GaAl2In3N6 (space group C2/m) / PBEsol / mean distance from the N site to its 6 nearest neighbours: 2.201 Å